Computed values

- cubic MoGa₆ intermetallic (Fm3̄m): HSE06 E_form 0.10 eV/atom
- tetragonal calcium lead molybdenum oxide (CaPbMo₂O₈) (I4̄): HSE06 (remark: doubtful: it includes the strain energy of another functional's geometry) E_form -2.19 eV/atom
- orthorhombic ordered W₀.₅Mo₀.₅IrCo₂ (Amm2): r2SCAN E_form -0.07 eV/atom
- orthorhombic PtIrNi₂Al₄ intermetallic (Amm2): MACE-MPA-0 (machine-learned potential) E_form -0.79 eV/atom